compound & space group & case & functional & remark & result \\
\hline
rhombohedral BaSrTe$_2$ & R$\bar{3}$m & Ba$_\text{i}^{×}$ center, 28-atom cell, from the pure elements & DFT-PBEsol & doubtful & E$_f$ 2.15 eV \\
monoclinic Sc$_3$InN$_4$ & C2/c & - & DFT-PBEsol & - & electron effective mass m* 0.40 m0 \\
monoclinic BaCu$_2$InSeS$_3$ & Cm & - & DFT (r2SCAN) & - & N(E) within ~0.4 eV of E$_F$ 0.339 states/eV per atom; BaCu$_2$InS$_4$–BaCu$_2$InSe$_4$ mixing energy (I$\bar{4}$2m endmembers as reference) 5.020 meV atom⁻¹ \\
Sr5Pb3O8 & Imm2 & - & hybrid DFT (HSE06) & doubtful: it includes the strain energy of another functional's geometry & PbO–SrO mixing energy (Pbcm endmembers as reference) 41.44 meV atom⁻¹ \\
BaGaAl & P4/nmm & (100) surface, 6.7 Å film & DFT-PBEsol & - & surface energy σ 0.78 J m-2 \\
VMoMn4 & F-43m & Ti substituting for Mn, 1 in 16 & hybrid DFT (HSE06) & doubtful: it includes the strain energy of another functional's geometry & substitution energy -1.91 eV \\
monoclinic CdZn$_7$SeTe$_7$ & Pm & V$_\text{Te}^{×}$ center (site 1 of 7), 32-atom cell, from the pure elements & hybrid DFT (HSE06) & doubtful: it includes the strain energy of another functional's geometry & E$_f$ 3.65 eV \\
(0001)-oriented rhombohedral NbNi$_3$ surface & R$\bar{3}$m & 6.4 Å film & DFT (r2SCAN) & - & surface energy σ 2.32 J m-2 \\